Simulation summary

## rutile (TiO2), (110) surface, film thickness 13.0 Å
PET-OMat-S (machine-learned potential) results
surface energy per unit area: 0.3 J m⁻²
expt.: TiO2 (rutile, P42/mnm): mean surface energy = 2.2 J/m² (anhydrous surface)

## (110)-oriented TiVCN surface [P4/mmm, no. 123], film thickness 4.1 Å
PET-MAD-S 1.6 (machine-learned potential) results
surface energy per unit area: 1.5 J m⁻²

## Sc3InN4 [P21/m], (010) surface, 6.5 Å film
PET-OMat-S (machine-learned potential) results
surface energy per unit area: 2.1 J m⁻²

## (110)-oriented half-Heusler ScNiSb surface [F-43m, no. 216], film thickness 19.2 Å
PBEsol results
surface energy per unit area: 1.6 J m⁻²

## titanium vanadium oxide (TiVO4) [Cmmm, no. 65], (100) surface, film thickness 6.4 Å
MACE-MPA-0 (machine-learned potential) results
surface energy per unit area: 0.2 J m⁻²

## Co-Cu-Ga compound CoCuGa3 [P3m1, no. 156], (11-20) surface, film thickness 4.1 Å
PBE results
surface energy per unit area: 1.1 J m⁻²

## lithium platinum fluoride (Li2PtF6) [P4_2/mnm, no. 136], (001) surface, film thickness 9.2 Å
PBEsol results
surface energy per unit area: 0.3 J m⁻²

## (100)-oriented CsO3Cl surface [Pmn2_1, no. 31], film thickness 9.8 Å
r2SCAN results
remark: doubtful: it includes the strain energy of another functional's geometry
surface energy per unit area: 0.2 J m⁻²